Simulation summary

r²SCAN+rVV10 predicts that the MoP (10$\bar{1}$1) (P$\bar{6}$m2)/Al$_{2}$O$_{3}$ (100) (C2/m) interface (remark: this method failed a lab check: work of separation) has a W$_{sep}$ of 0.82 J m-2. r²SCAN+rVV10 with HSE06 band edges predicts that a film of Ag (001) on rutile-type SiO$_{2}$ (110) has a φ$_{Bn}$ of 3.20 eV. As measured, Ag on SiO2 (amorphous) has a Schottky barrier for electrons of 4.15 eV (film, photoresponse). r²SCAN gives largely disordered BaHf on an amorphous Al$_{2}$O$_{3}$ substrate (remark: a learned potential made the glass) a metal work function after separation from the dielectric of 2.335 eV and an ideal work of separation with unrelaxed surfaces of 3.453 J m-2. r²SCAN+rVV10 predicts that I-42d AgGaS2(103) on I-42d CuAlSe2(103), fit 2 has a W$_{sep}$ of 1.67 J m-2, a shortest interatomic distance across the interface of 2.27 Å and an interface dipole Δ of 0.49 eV. r²SCAN predicts that ScPd2Ga on β-Ga2O3(001) has an interfacial energy σ of -0.57 J m-2. r²SCAN+rVV10 predicts that the V$_{2}$AlC (0001) (P6$_{3}$/mmc)/InSiTe$_{3}$ (0001) (P$\bar{3}$1m) interface has a shortest interatomic distance across the interface of 2.42 Å and an interface dipole Δ of 0.44 eV. HSE06 with r²SCAN's spin-orbit shift predicts that the 2D heterostructure In2Se3-tet/GaGeTe has a theoretical energy gap of GaGeTe of 1.585 eV and a theoretical energy gap of In$_{2}$Se$_{3}$-tet of 1.504 eV. r²SCAN+rVV10 with HSE06 band edges gives the TaSi$_{2}$ (10$\bar{1}$0) (P6$_{4}$22)/CuGaSe$_{2}$ (110) (I$\bar{4}$2d) contact (remark: this method failed a lab check: a barrier's change between two metals on one substrate) a φ$_{Bn}$ of 0.53 eV and a φ$_{Bp}$ of 0.83 eV.